Task: estimate the r2SCAN result for ZrNi6In (P4/mmm, tetragonal).
Answer: lightness (L*) 83, CIE 1976 a* coordinate 0.00, b* value 10 and C*ab 10

Q: What does r2SCAN give for FeRuP (P4/nmm, tetragonal)?
A: The lightness (L*) is 81, the CIE 1976 a* coordinate is -2, the b* value is 1 and the C*ab is 2.

Q: What does r2SCAN give for HfRhAl (Pnma, orthorhombic)?
A: The lightness (L*) is 77, the CIE 1976 a* coordinate is 1, the b* value is 2 and the C*ab is 2.

Q: What does r2SCAN give for Ti2Co3Si (P6_3/mmc, hexagonal)?
A: The lightness (L*) is 80, the CIE 1976 a* coordinate is 0.00, the b* value is -3 and the C*ab is 3.

Task: estimate the r2SCAN result for BaRhPF (P4/nmm).
Answer: lightness (L*) 65, CIE 1976 a* coordinate -8, b* value 9 and C*ab 12

Q: What does r2SCAN give for SrSi (strontium monosilicide) (Cmcm, orthorhombic)?
A: The lightness (L*) is 67, the CIE 1976 a* coordinate is 0.00, the b* value is -5 and the C*ab is 5.

Q: What does r2SCAN give for Ta2FeGa3 (P6_3/mmc, hexagonal)?
A: The lightness (L*) is 75, the CIE 1976 a* coordinate is 1, the b* value is 0.00 and the C*ab is 1.

Task: estimate the r2SCAN result for Sr3Cu4Al2 (C2/m, monoclinic).
Answer: lightness (L*) 85, CIE 1976 a* coordinate -2, b* value 6 and C*ab 6

Task: estimate the r2SCAN result for LaRh5P2 (Immm).
Answer: lightness (L*) 79, CIE 1976 a* coordinate 1, b* value 1 and C*ab 1

Q: What does r2SCAN give for CaYNi4 (F-43m)?
A: The lightness (L*) is 79, the CIE 1976 a* coordinate is 5, the b* value is 2 and the C*ab is 5.

Q: What does r2SCAN give for YZrPt (Pnma)?
A: The lightness (L*) is 74, the CIE 1976 a* coordinate is 2, the b* value is 5 and the C*ab is 6.

Q: What does r2SCAN give for Zr6CuC4 (Cmcm, orthorhombic)?
A: The lightness (L*) is 70, the CIE 1976 a* coordinate is 1, the b* value is 0.00 and the C*ab is 1.

Task: estimate the r2SCAN result for FeCo2Ir (Fm-3m, cubic).
Answer: lightness (L*) 81, CIE 1976 a* coordinate 0.00, b* value 1 and C*ab 1

Q: What does r2SCAN give for Sc2NiP2 (P6_3/mmc, hexagonal)?
A: The lightness (L*) is 71, the CIE 1976 a* coordinate is -2, the b* value is 5 and the C*ab is 6.

Q: What does r2SCAN give for YInSn (Cmcm, orthorhombic)?
A: The lightness (L*) is 80, the CIE 1976 a* coordinate is 0.00, the b* value is 2 and the C*ab is 2.

Q: What does r2SCAN give for Zr2Ti2C3 (C2/m, monoclinic)?
A: The lightness (L*) is 72, the CIE 1976 a* coordinate is -2, the b* value is 3 and the C*ab is 4.

Task: estimate the r2SCAN result for ZrPd3Zn2 (P-3m1).
Answer: lightness (L*) 72, CIE 1976 a* coordinate 0.00, b* value 3 and C*ab 3

Task: estimate the r2SCAN result for BaCu5Si2 (Immm, orthorhombic).
Answer: lightness (L*) 71, CIE 1976 a* coordinate 4, b* value 1 and C*ab 4

Task: estimate the r2SCAN result for B2 TmTl.
Answer: lightness (L*) 84, CIE 1976 a* coordinate -1, b* value -3 and C*ab 3

Task: estimate the r2SCAN result for Y3Mg9Rh2 (Immm, orthorhombic).
Answer: lightness (L*) 82, CIE 1976 a* coordinate 2, b* value 5 and C*ab 5

Task: estimate the r2SCAN result for CoPd2 (Immm, orthorhombic).
Answer: lightness (L*) 86, CIE 1976 a* coordinate -1, b* value 3 and C*ab 3

Q: What does r²SCAN+rVV10 give for AgTaNbS4 (P3m1, trigonal)?
A: The lightness (L*) is 63, the CIE 1976 a* coordinate is 1, the b* value is -7 and the C*ab is 7.

Task: estimate the r2SCAN result for YRhInAl4 (P4/mmm, tetragonal).
Answer: lightness (L*) 76, CIE 1976 a* coordinate -3, b* value 2 and C*ab 3

Q: What does r²SCAN+rVV10 give for Y6SbP2Te3 (C2/m, monoclinic)?
A: The lightness (L*) is 60, the CIE 1976 a* coordinate is 2, the b* value is -3 and the C*ab is 4.